[PBEsol+D3] trigonal PbP (lead phosphide) [P-3m1, #164]: density of states within about 0.2 eV of the Fermi level = 0.562 states/eV per atom, mean Fermi velocity = 7.472 10⁵ m/s
[OFR2] ScV3Ru4 [P4/mmm]: density of states within about 0.2 eV of the Fermi level = 1.121 states/eV per atom
[LDA] ScBiO4 [C2/c]: hole mass (harmonic mean over directions) = 2.489 m_e
[PBEsol] Cd2MgS2Te [Imm2] (remark: doubtful): hole mass (harmonic mean over directions) = 0.327 m_e
[PBEsol] rhombohedral LiFeHf2O6 (lithium iron hafnium oxide) [R3, #146] (remark: doubtful): hole mass (harmonic mean over directions) = 3.212 m_e
[r²SCAN] orthorhombic CaFe2Si2 (calcium iron silicide) [Fmmm, #69]: net magnetic moment = 0.81 μB/atom
[LDA] Ba3Sn2PbO9 [P-3m1]: calculated band gap = 0.00 eV
[MS0] cubic Mg2Ge: volume = 21.6 Å³/atom
[PBEsol] tetragonal Sr2Fe2OSe2F2 [I4/mmm, #139], under 8 GPa pressure (remark: doubtful: two programs disagree under PBEsol): net magnetic moment = 0.60 μB/atom
[PET-MAD-S 1.6 (machine-learned potential)] tetragonal FrTl2TaO4 (francium thallium tantalum oxide) [I-42m, #121]: bulk modulus = 37 GPa
[TM] Hf2TiN [Immm] (remark: doubtful: it includes the strain energy of another functional's geometry): formation energy = -1.00 eV/atom
[PBEsol] hexagonal Fe6BGe2 [P-62m, #189]: transverse speed of sound in a polycrystal = 3.281 km/s, elastic Debye temperature = 491.3 K